Simulation summary

DFT-LDA gives the (001) Sr₅Se₄Te surface [I4/m] (12.6 Å thick film) an electron affinity of 2.76 eV.
DFT (PBEsol) gives a neutral K vacancy (site 1 of 2) in RbK2LaI6 [R3] (30-atom cell) a calculated widest gap near the Fermi level of 3.240 eV and a calculated gap between filled and empty levels of 0.000 eV.
HSE12 gives the (010) surface plane of Ni₂InTe (nickel indium telluride) [Pbcm] (10.2 Å thick film) a work function of 4.43 eV.
r2SCAN meta-GGA predicts that Ru substituting for Sn in Cu2SnTe3 [Cm] (1 in 5) has a lattice constant a of 7.410 Å, a lattice constant b of 12.85 Å, a lattice constant c of 4.334 Å, a mean distance from the doped site to its 4 nearest neighbours of 2.548 Å and a change in volume per atom of -2.733 %.
DFT (PBEsol) predicts that TiFe2Co5 [I4/mmm] has a magnetic moment of 1.38 μB per atom.
LAK gives Mg5Ni [P-62m] a density of states within about 0.4 eV of the Fermi level of 0.425 states/eV per atom.
HSE06 hybrid DFT predicts that La substituting for Y in Y2ScAlO6 [P21/c] (1 in 8) has a lattice constant a of 5.318 Å, a lattice constant b of 5.542 Å, a lattice constant c of 9.294 Å, a mean distance from the doped site to its 8 nearest neighbours of 2.532 Å and a change in volume per atom of 1.181 %.
DFT (PBEsol) gives the neutral Pdᵢ defect in intermetallic La₂Pd₆Sn [P3̄] (calculated in a cell of 27 atoms) (remark: doubtful: the average over energy may be far from the value at the Fermi level itself, and can even change the other way) a density of states within about 0.4 eV of the Fermi level of 0.469 states/eV per atom.
r2SCAN+SOC predicts that the (010) surface of Sr2PdAuIn4 [Amm2] (9.1 Å film) (remark: doubtful) has a density of states within about 0.2 eV of the Fermi level of 0.563 states/eV per atom.
r2SCAN+SOC gives the neutral Va_Y defect (next to 3 Ge and 3 Te) in Y₈GaGe₃Te₄ [R3̄m] (calculated in a cell of 32 atoms) a density of states within about 0.4 eV of the Fermi level of 0.523 states/eV per atom.
r2SCAN meta-GGA predicts that Ca₅NbO₆ (calcium niobium oxide) [C2/m] has a calculated band gap of 0.00 eV.
DFT (PBEsol) gives the P_Se defect (site 4 of 5) in Cd₈Se₇Te [Pm] (substitution level 1/14) a calculated widest gap near the Fermi level of 0.364 eV and a calculated gap between filled and empty levels of 0.000 eV.
r2SCAN meta-GGA gives MgZnSe₂ (magnesium zinc selenide) [Cmmm] a hole mass (harmonic mean over directions) of 0.671 m_e.
OFR2 predicts that the Tl_Al defect in MgAlB₄ (magnesium aluminum boride) [P6/mmm] (substitution level 1/4) has a substitution energy of 5.00 eV.
HSE06 hybrid DFT gives the Ga_Mo defect in tetragonal barium molybdate(VI) (12.5% Ga-doped) a lattice constant a of 5.632 Å, a lattice constant c of 12.84 Å, a mean distance from the doped site to its 4 nearest neighbours of 1.838 Å and a change in volume per atom of 0.645 %.
vdW-DF-C09 predicts that a (110) thin film of intermetallic TiAg₂Al (with a thickness of about 8 Å) has a largest spin moment on one atom of 1.280 μB.
HSEsol gives the neutral In_Ca defect in Ca₆InO₈ (calcium indium oxide) [Fm3̄m] (calculated in a cell of 30 atoms) a density of states within about 0.4 eV of the Fermi level of 0.296 states/eV per atom.
HSE06 hybrid DFT predicts that the (101̄1) intermetallic Rh₂AgSn₄ surface [R3̄m] (3.6 Å thick film) has a work function of 4.25 eV.
PET-OMAD-S (machine-learned potential) predicts that Pb₂GeTe₂Se [C2/c] (remark: doubtful: the cell and its end members may not have kept one structure) has an energy of mixing from Pb2GeTe3 and Pb2GeSe3 in the Immm structure of 3.984 meV/atom.
DFT (PBEsol) gives the (11-20) surface of AlBN2 [R3m] (7.1 Å film) an ionization energy of 4.86 eV.
r2SCAN meta-GGA predicts that BeHg₆Te₇ (beryllium mercury telluride) [R3] has a calculated gap between filled and empty levels of 0.051 eV.
PET-OMAD-S (machine-learned potential) predicts that Cs4RbKAs2 [P-6m2] has a volume of 43.4 Å³ per atom.
r2SCAN+rVV10 predicts that intermetallic Fe₂CoNi₄ [I4/mmm] has a density of states within about 0.2 eV of the Fermi level of 0.931 states/eV per atom, a spin polarisation near the Fermi level of -68.97 % and a largest spin moment on one atom of 2.896 μB.
TASK gives GaAlPSb [Pm] a calculated widest gap near the Fermi level of 1.029 eV and a calculated gap between filled and empty levels of 1.029 eV.